DFT results

4H-silicon carbide [#186], complex formed by a Si antisite on the C site and vanadium substituting for Si, 4H polytype, charge -1, spin 1, on the quasi-cubic site of C and the quasi-cubic site of Si, about C3v symmetry, nucleus: Si with 4 C at 1.89 to 1.91 Å, 4.33 Å from the atom with the most spin; r2SCAN on HSE06 geometries (remark: the isotropic part lacks core polarization); Fermi-contact hyperfine coupling a for silicon-29 1.85 MHz; b(²⁹Si) (A∥ = a + 2b) 0.07 MHz